r²SCAN predicts that a Ga atom (bonded to 5 O; to 4 O without the defect; 3.74 Å from the defect) at an O vacancy holding one H (charge -1; as H on metal; the missing O was bonded to 1 In and 2 Ga; nearest metals Ga at 1.7 Å, In at 1.8 Å, Ga at 2.2 Å, Ga at 3.2 Å and Ga at 3.3 Å) in amorphous In-Ga oxide (In:Ga = 1:5) (remark: not checked against measurements; a learned potential made the glass; metals trap two of the electrons, and in HSE06 such forms are almost never as stable as charge +1; without the cell's charged background, about 0.2 eV higher per unit of positive charge; with the core hole its sign may differ) has an initial-state Ga 1s binding-energy shift (relative to its element's mean in the defect-free film) of 0.14 eV and an initial-state Ga 1s binding-energy shift (relative to the same atom without the defect) of -0.06 eV.

r²SCAN gives a Ga atom (bonded to 4 O; 2.30 Å from the defect) at interstitial H (charge +1; as a hydroxyl; nearest metals Ga at 2.3 Å, Zn at 2.4 Å, Zn at 2.5 Å, Ga at 2.7 Å and Ga at 2.8 Å) in amorphous Ga-Zn oxide (Ga:Zn = 1:1) (remark: not checked against measurements; a learned potential made the glass; without the cell's charged background, about 0.2 eV higher per unit of positive charge; with the core hole its sign may differ) an initial-state Ga 1s binding-energy shift (relative to its element's mean in the defect-free film) of 0.10 eV and an initial-state Ga 1s binding-energy shift (relative to the same atom without the defect) of 0.49 eV.